Simulation summary

Ga3Al2Sb5 in R3m by DFT (PBEsol) → hole mass (harmonic mean over directions) 0.073 m_e
HfNb5N6 in Cmmm by PET-OMAD-S (machine-learned potential) (remark: without LO-TO splitting) → highest zone-center phonon frequency 623 cm-1
ilmenite (TiFeO3) by DFT (PBEsol) → formation energy -2.3 eV/atom; vs experimental value: formation enthalpy -1232 kJ/mol, or -2.5538 eV/atom (ilmenite, 298 K)
B1 YS by DFT-LDA → density of states within about 0.2 eV of the Fermi level 0.415 states/eV per atom, mean Fermi velocity 9.550 10⁵ m/s
TaVCSi in R3m by PET-OMat-S (machine-learned potential) → elastic constant C11 248.9 GPa, elastic constant C12 128.4 GPa, elastic constant C13 158.4 GPa, elastic constant C33 279.6 GPa, elastic constant C44 -1.49 GPa
ZnCl2, 2D slab by HSE06@PBE → computed smallest direct gap 6.133 eV
RbCuO in I4/mmm, I4/m before relaxation by DFT (PBEsol) → energy relative to the I4/mmm structure 0.00 meV/atom
As4P3I3, 2D slab, biaxial in-plane strain ε = +2% by DFT (PBE) → mean distance to the nearest neighbour 2.549 Å, height between the outermost atoms 6.031 Å, shortest distance from P to its first shell of neighbours 2.293 Å, longest distance from P to its first shell of neighbours 2.614 Å
TaVN2 in P-6 by MACE-MPA-0 (machine-learned potential) → formation energy -0.9 eV/atom
Sr2HfTiO6 in Pmm2, +3% biaxial strain in the (001) plane, other dimensions held by r2SCAN meta-GGA → mean distance to the nearest neighbour 2.127 Å, shortest distance from Sr to its first shell of neighbours 2.726 Å, longest distance from Sr to its first shell of neighbours 3.059 Å
Li5ZrNAs2 in P4/mmm by r2SCAN meta-GGA (remark: doubtful: it includes the strain energy of another functional's geometry) → formation energy -0.9 eV/atom
MgZn3O4 in I-42m, +2.4% biaxial strain in the (001) plane by AM05 → energy relative to the unstrained cell 3.605 meV/atom, mean in-plane stress, positive in tension 1.906 GPa